{"formula": "bare monoclinic HfO2(-111)", "case": "surface Hf atom (bonded to 6 O, and to Cl of the adsorbate; 1.3 Å below the adsorbate-free surface's top heavy atom; one of 2 alike) beside intact adsorbed BCl3, coverage 0.76 per nm²", "xc": "HSE06 ΔSCF on r2SCAN+rVV10 geometries", "remark": "its lab check passed, but had no case like this; its calibration, in a metal, may not carry over; less sure for a transition metal in a compound", "Hf 4f7/2 XPS peak position on a binding-energy scale zeroed at the adsorbate-free surface's vacuum level and calibrated with one measured line [eV]": 21.68}